At the r2SCAN meta-GGA level, Pt on Hf's site in HfZrO4 (Pc) (polar orthorhombic phase, Hf and Zr in alternate (001) planes, charge 0) shows a Bader effective charge of an individual Hf atom at a distance of 3.4 Å from the defect center of 2.65 e, a Bader effective charge of an individual Hf atom at a distance of 3.6 Å from the defect center of 2.65 e, a Bader effective charge of an individual Zr atom at a distance of 3.6 Å from the defect center of 2.67 e, a Bader effective charge of an individual O atom at a distance of 3.7 Å from the defect center of -1.32 e and a Bader effective charge of an individual Hf atom at a distance of 3.8 Å from the defect center of 2.65 e. At the r²SCAN on r²SCAN+rVV10 geometries level, a Hf atom (in a molecule with no bond to the surface; bonded to 4 N) of intact adsorbed Hf(NEt2)4 on α-cristobalite SiO₂(101) surface with 4.9 single silanol groups per nm² (surface concentration Γ = 0.61 nm⁻²) (remark: at best metastable, as a reacted form is lower) shows a Bader effective charge of hafnium in the ground state of 2.32 e, a QTAIM charge of Hf in the presence of the core hole, including the hole's charge of 2.30 e and a change in adsorbate Bader electron population from the ground state to the core-hole state (overestimates electron transfer) of 0.08. At the r²SCAN on r²SCAN+rVV10 geometries level, a surface Hf atom (bonded to 5 O, and to 2 O of the adsorbate; 1.1 Å below the adsorbate-free surface's top heavy atom) beside reacted acetic acid (split into C2H3O (on Hf and O) and OH (on Hf)) on bare, unpassivated (001) surface of the monoclinic polymorph of HfO₂ (surface concentration Γ = 0.95 nm⁻²) (remark: the surface is metastable, as it has a lower form; other products may be lower) shows a Bader effective charge of hafnium in the ground state of 2.67 e and a QTAIM charge of Hf in the presence of the core hole, including the hole's charge of 2.83 e. At the r2SCAN meta-GGA level, a Hf atom (bonded to 7 O at 2.01 to 2.30 Å; 5.5 Å into the monoclinic HfO2(001) from the electrode's outer plane) in a stack of monoclinic HfO2(001) between TiN(111) electrodes (remark: one small model of the interface) shows a Bader atomic charge QB(Hf) in the electronic ground state of 2.71 e. At the r²SCAN+rVV10 level, Hf adatom on free-standing 1H-WS₂ monolayer with a WS_6 vacancy, one W removed with all six nearest S (in its adsorbed configuration) shows a Bader partial charge of hafnium of 1.37 e, a local magnetic moment on the Hf atom from Hirshfeld partitioning of 0.05 μ_B, a total spin magnetic moment of 2 μ_B and a minimum Hf–W distance of 3.07 Å. According to r2SCAN meta-GGA, Hf substituting for Rh at an intrinsic stacking fault (ISF) on (111) in rhodium metal (Fm-3m) has a QTAIM charge of Hf in the site adjacent to the fault plane of 1.76 e, a nearest-neighbor distance of Hf on the site nearest the fault plane of 2.704 Å, a QTAIM charge of Hf at a site remote from the fault of 1.76 e, a shortest interatomic distance to Hf at a site far from the fault of 2.706 Å and a defect relaxation volume away from the fault, in the bulk-like region of 5.6 Å^3. At the r2SCAN meta-GGA level, the (Vac_Hf–Vac_O) defect complex in hafnon (hafnium silicate) (charge -2, atom: Hf with 7 O at 1.97 to 2.42 Å, 2.3 Å from the defect) shows a ground-state partial charge on hafnium from Bader analysis of 2.71 e and a change in Hf Bader charge relative to the perfect crystal of -0.03 e. At the r²SCAN on r²SCAN+rVV10 geometries level, a Hf atom (in C4H12HfO4; bonded to 4 O, and to F of the surface) of reacted Hf(OMe)4 (turned into C4H12FHfO4 (with F from the slab, on Si)) on β-Si3N4(0001) with 6.0 F and 6.0 NH per nm² (surface concentration Γ = 0.67 nm⁻²) (remark: other products may be lower) shows a Bader effective charge of hafnium in the ground state of 2.59 e, a QTAIM charge of Hf in the presence of the core hole, including the hole's charge of 2.75 e and a change in adsorbate Bader electron population from the ground state to the core-hole state (overestimates electron transfer) of 0.17.